Relaxed structures from a DFT study of these cases:
- C on O's site with added H near the interface of amorphous Al2O3 on β-Ga2O3(-201)
- C on O's site near the interface of amorphous Al2O3 on β-Ga2O3(-201)

They can include metastable forms and reference structures, such as a clean host or a free molecule. Learned potentials proposed many of the starting structures, and made any amorphous part.

A periodic cell (Al48CGa60HO161, net moment 1 μB), relaxed in HSE06:
271
Lattice="10.5862 0 0 0.3246 10.5813 0 0 0 25.3893" pbc="T T T"
Al 0.46 9.94 0.028
Ga 5.969 8.691 0.12
Ga 3.673 6.666 0.216
Ga 7.835 0.152 0.425
Ga 9.874 2.261 0.35
Ga 1.684 4.244 0.434
O 3.372 4.862 0.814
O 5.445 6.95 0.776
O 7.606 9.084 1.028
O 0.986 2.677 1.074
O 0.395 5.522 1.068
O 4.761 9.959 1.106
O 9.594 0.474 1.175
O 3.881 1.913 1.238
O 6.205 4.021 1.157
O 8.39 6.14 1.168
O 6.651 1.439 1.262
O 2.612 7.697 1.292
O 10.489 8.501 1.316
O 1.847 10.433 1.317
O 8.818 3.392 1.418
Ga 6.454 5.897 2.014
Ga 4.339 3.771 2.077
Ga 2.075 1.61 2.227
Ga 1.039 7.197 2.247
Ga 8.691 8.036 2.185
Ga 3.214 9.284 2.164
Ga 5.067 0.801 2.414
Ga 7.27 2.91 2.477
Ga 9.379 4.956 2.479
Ga 10.845 10.118 2.626
O 2.761 3.223 3.15
O 4.935 5.322 3.113
O 7.117 7.375 3.145
O 3.317 0.396 3.297
O 5.505 2.534 3.33
O 9.897 6.727 3.26
O 7.666 4.648 3.359
O 2.076 6.04 3.429
O 4.292 8.195 3.419
O 1.489 8.843 3.409
O 9.254 9.464 3.445
O 0.623 1.09 3.474
O 6.456 10.265 3.508
O 8.325 1.776 3.598
O 10.525 3.938 3.566
Ga 3.787 6.505 3.953
Ga 5.989 8.546 4.014
Ga 10.009 2.275 4.143
Ga 1.661 4.367 4.063
Ga 7.793 0.114 4.153
Ga 9.769 6.893 5.133
Ga 3.208 0.529 5.156
Ga 5.388 2.658 5.188
Ga 7.571 4.779 5.21
Ga 1.399 8.962 5.25
O 4.908 0.969 5.711
O 7.083 3.092 5.742
O 9.279 5.218 5.714
O 0.865 7.288 5.737
O 3.084 9.439 5.745
O 1.511 4.495 5.929
O 3.682 6.612 5.862
O 5.88 8.718 5.899
O 7.698 0.267 5.994
O 2.077 1.722 5.962
O 9.887 2.396 5.99
O 4.243 3.846 5.953
O 6.426 5.973 5.954
O 8.627 8.064 5.957
O 10.812 10.171 5.984
Ga 4.864 5.4 6.941
Ga 4.114 8.366 6.945
Ga 0.521 1.144 6.978
Ga 8.119 2.042 7.006
Ga 2.687 3.263 6.969
Ga 10.305 4.156 6.978
Ga 1.916 6.244 6.955
Ga 7.067 7.503 6.963
Ga 9.249 9.6 6.982
Ga 6.268 10.496 6.973
O 2.537 7.796 7.946
O 9.332 0.787 7.99
O 6.551 1.467 7.993
O 0.93 2.916 7.991
O 8.738 3.6 7.976
O 3.119 5.038 7.988
O 0.359 5.679 7.985
O 5.29 7.146 7.981
O 7.474 9.25 7.996
O 4.726 9.911 7.972
O 1.558 0.071 8.212
O 3.724 2.196 8.202
O 5.908 4.344 8.206
O 8.101 6.439 8.215
O 10.28 8.544 8.23
Ga 3.25 0.512 8.775
Ga 5.398 2.675 8.751
Ga 7.595 4.774 8.798
Ga 9.796 6.862 8.787
Ga 1.397 8.972 8.773
Ga 9.248 0.92 9.84
Ga 0.823 3.054 9.855
Ga 3.009 5.16 9.861
Ga 5.193 7.277 9.853
Ga 7.372 9.376 9.859
O 0.345 1.362 10.393
O 2.525 3.474 10.4
O 4.7 5.603 10.428
O 6.887 7.704 10.423
O 9.047 9.848 10.449
O 8.115 2.214 10.501
O 5.886 0.014 10.612
O 3.137 0.637 10.628
O 5.313 2.787 10.626
O 10.261 4.261 10.622
O 9.701 6.999 10.649
O 4.044 8.462 10.645
O 1.278 9.09 10.63
O 7.5 4.92 10.661
O 1.865 6.349 10.668
Ga 6.585 1.635 11.451
Ga 1.375 0.282 11.632
Ga 3.53 2.408 11.687
Ga 8.715 3.7 11.656
Ga 5.706 4.559 11.72
Ga 0.294 5.782 11.681
Ga 7.908 6.62 11.693
Ga 2.487 7.884 11.666
Ga 10.114 8.733 11.672
Ga 4.672 10.013 11.684
O 1.962 1.827 12.626
O 10.735 10.288 12.624
O 6.941 3.346 12.708
O 4.135 3.97 12.655
O 6.336 6.083 12.704
O 8.584 8.098 12.679
O 2.88 9.605 12.68
C 7.429 0.448 12.833
O 4.612 1.161 12.752
O 9.728 2.587 12.812
O 9.14 5.402 12.762
O 0.705 7.535 12.788
O 1.309 4.687 12.858
O 5.703 8.888 12.864
O 3.469 6.841 12.96
H 6.486 0.74 13.28
Ga 9.224 0.9 13.324
Ga 0.817 3.015 13.396
Ga 2.971 5.15 13.466
Ga 5.159 7.266 13.482
Ga 7.424 9.239 13.473
Al 2.778 9.723 14.447
Al 4.601 1.206 14.546
Al 6.876 3.376 14.512
Al 9.134 5.489 14.587
Al 0.55 7.641 14.603
O 6.267 1.745 14.982
O 4.43 10.137 14.967
O 8.533 3.87 15.056
O 10.765 5.973 15.116
O 1.285 0.239 15.154
O 9.083 0.984 15.184
O 0.72 2.908 15.221
O 5.658 4.511 15.212
O 2.148 8.233 15.171
O 2.87 5.039 15.273
O 8.006 6.662 15.319
O 5.331 7.352 15.331
O 7.262 9.436 15.311
O 3.494 2.311 15.391
O 9.972 8.751 15.409
Al 6.431 6.048 15.92
Al 1.822 1.708 16.027
Al 7.292 0.668 16.132
Al 4.044 3.897 16.121
Al 9.624 2.728 16.198
Al 5.556 9.033 16.189
Al 10.49 10.355 16.17
Al 8.441 8.29 16.446
Al 1.35 5.16 16.454
O 7.947 2.268 17.04
Al 2.322 8.312 16.975
O 5.627 0.124 17.062
O 0.1 1.374 17.125
O 10.474 4.169 17.183
O 3.936 9.036 17.275
O 8.709 10.217 17.254
O 2.647 4.194 17.447
O 6.918 5.24 17.398
O 1.485 6.786 17.352
O 6.736 8.066 17.37
O 1.02 9.457 17.458
O 2.586 1.022 17.557
O 5.081 3.519 17.678
O 9.293 7.188 17.716
Al 4.076 0.13 17.919
Al 6.964 3.4 18.081
Al 1.058 0.42 18.292
Al 8.19 5.94 18.369
Al 3.804 4.12 18.741
Al 0.311 7.412 18.697
Al 7.777 0.521 18.837
Al 10.204 4.099 18.914
O 8.453 4.248 18.975
Al 6.616 8.258 19.135
O 6.617 1.908 19.163
O 10.686 5.739 19.561
O 2.094 7.901 19.632
O 4.356 0.438 19.667
O 4.164 5.562 19.68
O 7.469 6.791 19.736
O 4.913 8.336 19.728
O 7.534 9.62 19.724
O 9.124 0.678 19.907
O 0.446 2.87 19.863
O 10.293 8.578 19.929
O 1.147 0.169 19.961
O 3.473 2.936 20.008
Al 3.597 7.175 20.132
Al 5.206 2.062 20.278
Al 1.922 3.062 20.821
Al 1.221 9.099 20.847
Al 4.402 9.711 20.8
Al 10.512 1.269 20.911
Al 9.051 9.596 20.877
O 5.798 3.713 20.975
Al 0.311 5.812 21.308
Al 5.019 5.294 21.35
Al 7.977 6.486 21.407
O 1.652 4.653 21.669
O 9.228 5.228 21.845
O 4.081 6.857 21.814
O 2.903 9.421 21.768
O 8.639 8.021 21.929
O 10.59 10.232 21.926
O 5.399 1.468 21.973
O 1.555 1.821 21.958
O 0.893 7.31 22.006
O 6.397 6.236 22.087
O 5.526 9.318 22.093
O 9.482 2.201 22.247
O 8.136 10.529 22.339
Al 6.15 0.062 22.754
Al 5.597 3.127 22.763
O 4.278 4.401 22.77
Al 5.473 7.643 22.83
Al 8.879 3.727 22.908
Al 9.256 0.639 23.221
Al 2.638 4.759 23.166
O 7.181 3.689 23.494
Al 3.096 9.406 23.557
Al 1.726 1.719 23.679
Al 0.967 7.367 23.736
Al 8.618 8.3 23.672
O 6.909 7.972 23.989
O 3.043 0.529 24.102
O 2.047 3.408 24.146
O 2.183 6.129 24.215
O 9.854 7.043 24.244
O 4.257 8.155 24.191
O 1.52 8.946 24.265
O 0.231 1.025 24.362
O 5.262 2.41 24.407
O 9.736 4.149 24.415
O 9.412 9.727 24.411
O 6.183 10.496 24.505
O 8.256 1.671 24.686
Al 4.479 0.967 25.146
Al 6.808 2.87 25.148
Al 9.577 5.66 25.301

A periodic cell (Al48CGa60HO161, net moment 1 μB), relaxed in HSE06:
271
Lattice="10.5862 0 0 0.3246 10.5813 0 0 0 25.3893" pbc="T T T"
Al 0.458 9.938 0.025
Ga 5.963 8.686 0.111
Ga 3.667 6.659 0.216
Ga 9.869 2.253 0.35
Ga 7.827 0.147 0.418
Ga 1.679 4.236 0.44
O 3.365 4.856 0.818
O 5.439 6.943 0.767
O 7.599 9.079 1.022
O 0.979 2.67 1.077
O 0.392 5.517 1.067
O 4.757 9.954 1.102
O 9.587 0.467 1.172
O 3.877 1.91 1.238
O 6.2 4.017 1.158
O 8.386 6.132 1.162
O 6.645 1.434 1.26
O 2.604 7.691 1.289
O 10.48 8.492 1.312
O 1.839 10.426 1.318
O 8.806 3.384 1.41
Ga 6.442 5.886 2.008
Ga 4.33 3.761 2.079
Ga 2.065 1.601 2.23
Ga 1.03 7.189 2.246
Ga 8.681 8.027 2.178
Ga 3.208 9.277 2.159
Ga 5.058 0.792 2.413
Ga 7.261 2.899 2.477
Ga 9.368 4.945 2.475
Ga 10.833 10.108 2.624
O 4.926 5.314 3.111
O 7.106 7.364 3.135
O 2.75 3.213 3.154
O 3.305 0.386 3.295
O 5.495 2.525 3.329
O 9.884 6.712 3.258
O 7.658 4.634 3.358
O 2.063 6.028 3.427
O 4.279 8.184 3.411
O 1.471 8.829 3.409
O 9.242 9.453 3.441
O 0.61 1.078 3.478
O 6.445 10.254 3.504
O 8.315 1.765 3.598
O 10.511 3.925 3.567
Ga 3.774 6.495 3.949
Ga 5.978 8.534 4.005
Ga 9.997 2.263 4.15
Ga 1.647 4.356 4.065
Ga 7.781 0.102 4.151
Ga 9.75 6.867 5.13
Ga 3.183 0.513 5.154
Ga 5.369 2.642 5.187
Ga 7.554 4.757 5.207
Ga 1.371 8.944 5.249
O 4.885 0.953 5.704
O 7.064 3.073 5.746
O 9.258 5.194 5.722
O 0.842 7.268 5.737
O 3.058 9.421 5.735
O 1.488 4.478 5.931
O 6.405 5.951 5.944
O 3.663 6.595 5.857
O 8.607 8.04 5.946
O 5.86 8.696 5.886
O 7.678 0.249 5.992
O 2.051 1.703 5.969
O 9.862 2.379 5.998
O 4.221 3.828 5.953
O 10.786 10.154 5.989
Ga 4.843 5.382 6.937
Ga 7.047 7.477 6.948
Ga 4.089 8.341 6.93
Ga 0.492 1.127 6.989
Ga 8.094 2.02 7.013
Ga 2.662 3.246 6.97
Ga 10.275 4.134 6.992
Ga 1.889 6.222 6.956
Ga 9.224 9.577 6.978
Ga 6.243 10.475 6.962
O 2.51 7.777 7.935
O 4.693 9.89 7.94
O 9.296 0.769 8.009
O 6.524 1.446 7.991
O 0.9 2.897 7.999
O 8.712 3.568 8.007
O 3.095 5.018 7.987
O 0.334 5.656 7.995
O 5.266 7.12 7.971
O 7.453 9.217 7.973
O 1.529 0.053 8.214
O 3.7 2.181 8.199
O 5.89 4.328 8.204
O 8.081 6.414 8.21
O 10.252 8.521 8.23
Ga 5.376 2.661 8.744
Ga 3.229 0.492 8.753
Ga 7.571 4.758 8.817
Ga 9.77 6.841 8.794
Ga 1.372 8.95 8.767
Ga 5.163 7.225 9.844
Ga 7.346 9.311 9.828
Ga 9.185 0.897 9.865
Ga 0.769 3.033 9.864
Ga 2.975 5.135 9.86
O 0.29 1.342 10.406
O 2.477 3.453 10.398
O 4.671 5.557 10.43
O 6.858 7.652 10.409
O 9.002 9.812 10.449
O 6.089 10.491 10.478
O 3.097 0.613 10.609
O 8.013 2.099 10.629
O 5.279 2.755 10.62
O 3.984 8.398 10.609
O 1.25 9.067 10.623
O 10.196 4.216 10.653
O 7.474 4.885 10.677
O 1.819 6.314 10.665
O 9.67 6.98 10.658
Ga 6.369 1.422 11.43
Ga 1.366 0.268 11.608
Ga 4.599 9.939 11.618
Ga 3.507 2.413 11.668
Ga 8.644 3.64 11.713
Ga 5.71 4.542 11.74
Ga 0.249 5.745 11.689
Ga 7.891 6.621 11.719
Ga 2.44 7.847 11.663
Ga 10.088 8.718 11.675
O 1.972 1.806 12.629
O 10.782 10.241 12.641
O 4.679 1.168 12.677
O 4.125 3.955 12.658
O 6.31 6.102 12.694
O 8.523 8.164 12.659
O 2.887 9.594 12.663
C 7.521 0.565 12.829
O 6.956 3.44 12.79
O 9.132 5.427 12.787
O 0.689 7.526 12.787
O 5.672 8.907 12.816
O 9.747 2.576 12.853
O 1.31 4.683 12.858
O 3.46 6.841 12.955
H 7.281 1.543 13.24
Ga 9.334 0.863 13.397
Ga 0.838 3.013 13.405
Ga 7.365 9.37 13.384
Ga 2.973 5.151 13.465
Ga 5.152 7.285 13.473
Al 2.803 9.751 14.431
Al 4.67 1.235 14.487
Al 6.893 3.458 14.576
Al 9.154 5.514 14.61
Al 0.574 7.659 14.603
O 4.462 10.179 14.93
O 6.308 1.794 14.982
O 8.564 3.9 15.105
O 0.202 5.995 15.126
O 1.318 0.264 15.155
O 9.142 1.011 15.233
O 0.763 2.926 15.234
O 5.664 4.579 15.248
O 2.175 8.257 15.158
O 2.884 5.053 15.272
O 8.027 6.696 15.33
O 5.342 7.404 15.313
O 7.275 9.504 15.251
O 3.547 2.328 15.36
O 10.006 8.775 15.412
Al 1.877 1.727 16.018
Al 6.444 6.125 15.96
Al 7.321 0.69 16.123
Al 4.07 3.918 16.118
Al 9.663 2.736 16.218
Al 5.578 9.081 16.151
Al 10.515 10.37 16.209
Al 8.474 8.307 16.424
Al 1.375 5.172 16.453
Al 2.353 8.332 16.961
O 5.661 0.143 17.055
O 7.972 2.269 17.065
O 0.136 1.392 17.15
O 10.504 4.185 17.193
O 3.964 9.068 17.249
O 8.728 10.214 17.244
O 1.519 6.805 17.348
O 6.754 8.077 17.33
O 2.675 4.2 17.441
O 6.94 5.264 17.411
O 1.061 9.478 17.464
O 2.63 1.051 17.553
O 5.107 3.526 17.683
O 9.321 7.205 17.711
Al 4.113 0.151 17.912
Al 6.984 3.414 18.096
Al 1.108 0.445 18.297
Al 8.228 5.951 18.368
Al 3.825 4.121 18.741
Al 0.341 7.426 18.695
Al 7.794 0.539 18.826
Al 10.228 4.109 18.919
O 8.477 4.259 18.98
Al 6.634 8.269 19.108
O 6.632 1.92 19.174
O 10.705 5.752 19.561
O 2.111 7.911 19.633
O 4.377 0.444 19.663
O 4.177 5.566 19.678
O 7.489 6.809 19.723
O 4.929 8.341 19.709
O 7.549 9.63 19.704
O 9.138 0.686 19.903
O 0.463 2.879 19.868
O 10.312 8.591 19.925
O 1.169 0.184 19.964
O 3.486 2.941 20.01
Al 3.614 7.181 20.125
Al 5.22 2.068 20.282
Al 1.937 3.069 20.827
Al 1.236 9.112 20.846
Al 4.418 9.714 20.791
Al 10.523 1.278 20.909
Al 9.063 9.605 20.866
O 5.808 3.72 20.979
Al 0.323 5.82 21.309
Al 5.029 5.3 21.35
Al 7.988 6.496 21.396
O 1.663 4.66 21.674
O 9.237 5.236 21.84
O 4.095 6.867 21.807
O 2.92 9.43 21.765
O 8.651 8.03 21.921
O 10.601 10.242 21.922
O 5.406 1.474 21.977
O 1.565 1.829 21.962
O 0.904 7.317 22.006
O 6.409 6.242 22.076
O 5.544 9.322 22.081
O 9.489 2.208 22.245
O 8.145 10.536 22.329
Al 6.16 0.067 22.75
Al 5.604 3.134 22.766
O 4.286 4.41 22.773
Al 5.485 7.65 22.822
Al 8.885 3.734 22.904
Al 9.262 0.643 23.216
Al 2.644 4.76 23.173
O 7.188 3.695 23.496
Al 3.104 9.413 23.555
Al 1.729 1.722 23.683
Al 0.976 7.372 23.735
Al 8.625 8.3 23.666
O 6.917 7.972 23.983
O 3.047 0.534 24.103
O 2.049 3.411 24.151
O 2.196 6.137 24.215
O 9.862 7.045 24.241
O 4.269 8.166 24.185
O 1.527 8.952 24.263
O 0.232 1.027 24.362
O 5.267 2.415 24.409
O 9.74 4.151 24.413
O 9.415 9.727 24.404
O 6.188 10.498 24.501
O 8.255 1.668 24.682
Al 4.485 0.971 25.145
Al 6.815 2.874 25.149
Al 9.579 5.662 25.297

A periodic cell (Al48CGa60HO161, charge -1), relaxed in HSE06:
271
Lattice="10.5862 0 0 0.3246 10.5813 0 0 0 25.3893" pbc="T T T"
Al 0.459 9.941 0.024
Ga 5.966 8.69 0.114
Ga 3.671 6.663 0.217
Ga 9.872 2.257 0.349
Ga 7.83 0.151 0.418
Ga 1.684 4.239 0.441
O 3.372 4.858 0.815
O 5.445 6.944 0.767
O 7.606 9.081 1.018
O 0.984 2.67 1.072
O 0.397 5.52 1.063
O 4.761 9.957 1.102
O 9.592 0.47 1.169
O 3.881 1.912 1.24
O 6.204 4.021 1.16
O 8.391 6.136 1.162
O 6.649 1.439 1.26
O 2.608 7.695 1.287
O 10.488 8.496 1.308
O 1.845 10.429 1.315
O 8.809 3.39 1.408
Ga 6.449 5.89 2.013
Ga 4.336 3.766 2.084
Ga 2.072 1.604 2.23
Ga 1.038 7.193 2.25
Ga 8.689 8.03 2.177
Ga 3.212 9.279 2.166
Ga 5.063 0.797 2.42
Ga 7.267 2.904 2.482
Ga 9.374 4.951 2.479
Ga 10.843 10.111 2.624
O 2.756 3.219 3.148
O 4.931 5.318 3.111
O 7.113 7.368 3.131
O 3.312 0.388 3.296
O 5.501 2.529 3.332
O 9.895 6.719 3.254
O 7.665 4.64 3.359
O 2.077 6.028 3.421
O 4.292 8.181 3.405
O 1.482 8.833 3.405
O 9.25 9.457 3.433
O 0.619 1.083 3.469
O 6.457 10.252 3.494
O 8.329 1.764 3.586
O 10.527 3.926 3.553
Ga 3.784 6.497 3.962
Ga 5.987 8.535 4.012
Ga 10.008 2.267 4.149
Ga 1.658 4.36 4.072
Ga 7.791 0.105 4.151
Ga 9.765 6.876 5.134
Ga 3.199 0.513 5.164
Ga 5.382 2.645 5.199
Ga 7.57 4.763 5.217
Ga 1.387 8.947 5.252
O 4.907 0.948 5.69
O 7.086 3.07 5.726
O 9.283 5.196 5.699
O 0.865 7.265 5.721
O 3.08 9.414 5.72
O 1.508 4.479 5.932
O 3.678 6.593 5.862
O 8.617 8.047 5.939
O 5.873 8.692 5.885
O 7.693 0.251 5.984
O 2.072 1.709 5.968
O 9.887 2.384 5.989
O 4.235 3.832 5.957
O 6.418 5.951 5.953
O 10.802 10.159 5.973
Ga 4.102 8.342 6.94
Ga 0.511 1.129 6.992
Ga 8.113 2.028 7.011
Ga 2.685 3.245 6.992
Ga 10.3 4.142 6.987
Ga 4.861 5.377 6.963
Ga 1.905 6.228 6.964
Ga 7.061 7.481 6.963
Ga 9.239 9.583 6.98
Ga 6.259 10.478 6.969
O 2.519 7.785 7.931
O 4.701 9.895 7.927
O 9.324 0.773 7.983
O 6.541 1.451 7.969
O 0.924 2.904 8
O 8.728 3.593 7.961
O 3.111 5.021 7.996
O 0.346 5.67 7.981
O 5.277 7.12 7.981
O 7.465 9.221 7.969
O 1.557 0.049 8.199
O 3.735 2.173 8.206
O 5.91 4.309 8.213
O 8.1 6.411 8.201
O 10.276 8.519 8.208
Ga 3.251 0.489 8.779
Ga 5.408 2.642 8.794
Ga 7.593 4.753 8.823
Ga 9.783 6.849 8.802
Ga 1.384 8.958 8.78
Ga 9.21 0.922 9.847
Ga 7.34 9.344 9.839
Ga 0.8 3.041 9.878
Ga 2.997 5.136 9.881
Ga 5.173 7.242 9.867
O 0.319 1.344 10.383
O 2.515 3.448 10.401
O 4.695 5.559 10.431
O 6.874 7.67 10.402
O 9.017 9.831 10.411
O 6.082 10.538 10.438
O 8.064 2.218 10.455
O 3.094 0.615 10.621
O 10.229 4.248 10.628
O 3.996 8.424 10.615
O 1.251 9.074 10.626
O 5.327 2.73 10.661
O 7.494 4.918 10.672
O 1.84 6.326 10.665
O 9.685 6.996 10.654
Ga 6.556 1.438 11.422
Ga 1.355 0.275 11.633
Ga 4.636 9.989 11.65
Ga 3.533 2.389 11.699
Ga 8.661 3.658 11.679
Ga 0.261 5.766 11.692
Ga 7.893 6.627 11.722
Ga 2.453 7.867 11.668
Ga 10.073 8.746 11.687
Ga 5.721 4.528 11.75
O 1.95 1.821 12.622
O 10.746 10.279 12.632
O 4.583 1.132 12.74
O 4.13 3.954 12.667
O 6.311 6.099 12.695
O 8.531 8.139 12.665
O 2.868 9.589 12.674
O 9.741 2.603 12.819
O 6.971 3.446 12.773
O 9.141 5.424 12.784
O 0.689 7.531 12.785
O 5.653 8.886 12.824
C 7.42 0.559 12.853
O 1.308 4.686 12.86
O 3.455 6.833 12.957
Ga 9.201 0.902 13.309
Ga 0.818 3.014 13.402
Ga 7.364 9.379 13.369
Ga 2.97 5.144 13.466
Ga 5.147 7.274 13.477
H 6.956 1.085 13.664
Al 2.797 9.733 14.437
Al 4.631 1.221 14.521
Al 6.874 3.428 14.548
Al 9.14 5.491 14.605
Al 0.56 7.645 14.594
O 4.446 10.157 14.975
O 6.224 1.838 15.11
O 8.538 3.878 15.115
O 0.188 5.981 15.127
O 1.306 0.239 15.165
O 9.118 1.017 15.212
O 0.74 2.915 15.232
O 5.648 4.566 15.235
O 2.163 8.237 15.159
O 2.871 5.042 15.275
O 8.015 6.67 15.333
O 5.326 7.379 15.324
O 7.259 9.463 15.278
O 3.502 2.32 15.38
O 9.995 8.759 15.402
Al 6.43 6.096 15.946
Al 1.848 1.713 16.024
Al 7.315 0.664 16.115
Al 4.059 3.904 16.115
Al 9.642 2.706 16.203
Al 5.577 9.055 16.162
Al 10.504 10.364 16.165
Al 1.359 5.159 16.45
Al 8.452 8.305 16.406
Al 2.341 8.313 16.955
O 5.66 0.104 17.099
O 0.132 1.373 17.141
O 7.985 2.227 17.121
O 10.49 4.171 17.191
O 8.729 10.198 17.237
O 6.744 8.048 17.346
O 3.947 9.037 17.274
O 6.923 5.245 17.407
O 1.508 6.79 17.355
O 2.658 4.199 17.451
O 1.037 9.445 17.464
O 2.614 1.024 17.558
O 5.092 3.523 17.687
O 9.306 7.202 17.707
Al 4.097 0.125 17.919
Al 6.972 3.408 18.094
Al 1.089 0.411 18.284
Al 8.201 5.958 18.358
Al 3.814 4.126 18.739
Al 0.32 7.435 18.677
Al 7.79 0.565 18.794
Al 10.211 4.116 18.913
O 8.462 4.271 18.988
Al 6.631 8.282 19.107
O 6.614 1.93 19.189
O 10.698 5.757 19.559
O 2.107 7.915 19.646
O 4.357 0.448 19.674
O 4.173 5.569 19.683
O 7.478 6.815 19.725
O 4.929 8.346 19.724
O 7.545 9.646 19.697
O 9.125 0.696 19.896
O 0.445 2.889 19.875
O 10.302 8.592 19.924
O 1.153 0.183 19.959
O 3.477 2.951 20.017
Al 3.611 7.186 20.123
Al 5.203 2.071 20.285
Al 1.924 3.076 20.823
Al 1.227 9.113 20.842
Al 9.05 9.619 20.85
Al 4.408 9.717 20.797
Al 10.512 1.283 20.896
O 5.798 3.724 20.992
Al 0.317 5.827 21.302
Al 5.023 5.305 21.353
Al 7.982 6.502 21.391
O 1.656 4.666 21.675
O 9.232 5.243 21.842
O 4.09 6.872 21.81
O 2.91 9.436 21.772
O 8.642 8.037 21.918
O 10.591 10.249 21.918
O 5.394 1.481 21.984
O 1.561 1.833 21.96
O 0.895 7.321 22.009
O 6.406 6.247 22.08
O 5.532 9.329 22.091
O 9.483 2.214 22.245
O 8.137 10.543 22.331
Al 6.154 0.075 22.75
Al 5.599 3.141 22.77
O 4.284 4.421 22.784
Al 5.481 7.654 22.822
Al 8.881 3.74 22.902
Al 9.26 0.646 23.21
Al 2.639 4.766 23.171
O 7.186 3.699 23.501
Al 3.102 9.415 23.557
Al 1.729 1.725 23.679
Al 0.971 7.375 23.736
Al 8.622 8.307 23.66
O 6.914 7.977 23.984
O 3.047 0.538 24.105
O 2.048 3.414 24.15
O 2.191 6.14 24.216
O 9.857 7.05 24.242
O 4.265 8.166 24.189
O 1.525 8.954 24.263
O 0.233 1.03 24.359
O 5.267 2.42 24.415
O 9.74 4.156 24.41
O 9.415 9.731 24.401
O 6.189 10.503 24.503
O 8.257 1.672 24.683
Al 4.486 0.973 25.149
Al 6.817 2.876 25.153
Al 9.581 5.664 25.297
